DFT results

Compound	Space group	Case	Functional	Result
h-BN	P63/mmc	+2.4% uniaxial strain along [1-100]	r2SCAN+rVV10	E_strained − E_unstrained 13.17 meV per atom; uniaxial stress (tension positive) 20.25 GPa
AuAg	Pm	+1.5% shear strain between [010] and [001]	CHGNet 0.3.0 (machine-learned potential)	E_strained − E_unstrained 0.185 meV per atom; tangential stress 0.208 GPa